Formula & Symmetry & System & Method & Result \\
\hline
C₃H₉In & P4₂/n & at 4.5 GPa & r2SCAN+D3(BJ) & CBM effective mass 0.91 mₑ \\
IF₅ (iodine pentafluoride) & Cmc2₁ & (001) in-plane biaxial strain of +3%, no out-of-plane cell relaxation & rev-vdW-DF2 & theoretical bandgap energy 4.29 eV \\
PtPdAuGa & P4mm & - & vdW-DF2 & DOS within ~0.2 eV of EF 0.350 states/eV per atom; mean Fermi speed 7.326 10⁵ m/s \\
V6WFe & Amm2 & -0.5% biaxial strain in the (001) plane & hybrid DFT (HSE06) & DOS within ~0.2 eV of EF 0.720 states/eV per atom; strain-induced change in total energy 0.649 meV atom⁻¹; average in-plane normal stress (+ tensile, − compressive) -1.651 GPa \\